Crystal; Case; Method; Remark; log10[k_des,mol (s⁻¹)] at 150 °C
methylated amorphous SiO2 with 2.8 × 10¹⁴ Si-CH3/cm² and 1.4 × 10¹⁴ OH/cm² (SiOCH model); "tricarbonyl(2,3-dimethylbutadiene)ruthenium adsorbed on a full inhibitor layer of bis(dimethylamino)dimethylsilane (bound by SiMe2(NMe2)2 + H* → SiC4H12N* + C2H7N; 0.7 per nm²), lateral cell area: 1.45 nm²"; transition-state theory on r²SCAN+rVV10; "not checked against measurements; one patch of a glass that a learned potential made; the slab may have a lower form; with estimated vibrations"; 12.5